First-principles data

compound & symmetry & method & result \\
\hline
Sr3GeAs4 & Pnma & r2SCAN+rVV10 & mean Sr Bader volume 20.5 Å³; mean Ge Bader volume 18.5 Å³; mean As Bader volume 34.4 Å³ \\
orthorhombic Fe₂Rh₃V & Cmmm & r²SCAN & mean V Bader volume 9.5 Å³; mean Fe Bader volume 10.5 Å³; mean Rh Bader volume 16.6 Å³ \\
Sr2YTcO6 & P21/c & r²SCAN & mean Sr Bader volume 16.5 Å³; mean Y Bader volume 11.9 Å³; mean Tc Bader volume 9.6 Å³; mean O Bader volume 13.9 Å³ \\
BiAuS2 & R-3m & r2SCAN+rVV10 & mean Bi Bader volume 22.2 Å³; mean Au Bader volume 34.6 Å³; mean S Bader volume 27.6 Å³ \\
monoclinic B₂BaCuO₅ & C2 & r²SCAN & mean Ba Bader volume 23.8 Å³; mean Cu Bader volume 12.6 Å³; mean B Bader volume 1.7 Å³; mean O Bader volume 15.7 Å³ \\
orthorhombic RuTm₃ & Pnma & r²SCAN & mean Tm Bader volume 21.7 Å³; mean Ru Bader volume 34.5 Å³ \\
orthorhombic Hf₆NbZr & Amm2 & r²SCAN & mean Hf Bader volume 21.6 Å³; mean Zr Bader volume 18.8 Å³; mean Nb Bader volume 26.9 Å³ \\
monoclinic Ga₄Ir₂La₃ & C2/m & r²SCAN & mean La Bader volume 23.1 Å³; mean Ir Bader volume 25.2 Å³; mean Ga Bader volume 20.5 Å³ \\
tetragonal CeSi₂ & I4₁/amd & r²SCAN & mean Ce Bader volume 20.7 Å³; mean Si Bader volume 20.1 Å³ \\
tetragonal ErPd₂Si₂ & I4/mmm & r²SCAN & mean Er Bader volume 15.5 Å³; mean Pd Bader volume 18.6 Å³; mean Si Bader volume 15.4 Å³ \\
monoclinic Al₃NiSc & P2₁/m & r²SCAN & mean Sc Bader volume 12.7 Å³; mean Ni Bader volume 27.8 Å³; mean Al Bader volume 13.4 Å³ \\
trigonal BiFeO₆Pt & P3̄1c & r2SCAN+U & mean Bi Bader volume 14.1 Å³; mean Fe Bader volume 7.2 Å³; mean Pt Bader volume 12.0 Å³; mean O Bader volume 12.0 Å³ \\
tetragonal Ca₉HIn₄ & I4/m & r²SCAN & mean Ca Bader volume 17.7 Å³; mean In Bader volume 61.2 Å³; mean H Bader volume 14.8 Å³ \\
LaPuBr5 & P21/m & r2SCAN+rVV10 & mean La Bader volume 22.3 Å³; mean Pu Bader volume 23.3 Å³; mean Br Bader volume 34.7 Å³ \\
tetragonal C₈H₂₄FeN₂Se₁₀Sn₄ & I4̄ & r2SCAN+rVV10 & mean N Bader volume 7.3 Å³; mean H Bader volume 6.3 Å³; mean Fe Bader volume 14.5 Å³; mean Sn Bader volume 21.2 Å³; mean C Bader volume 9.3 Å³; mean Se Bader volume 39.6 Å³ \\
tetragonal Ge₄La₂Ni₃Ru & P4̄m2 & r²SCAN & mean La Bader volume 20.4 Å³; mean Ni Bader volume 14.6 Å³; mean Ru Bader volume 19.2 Å³; mean Ge Bader volume 17.4 Å³ \\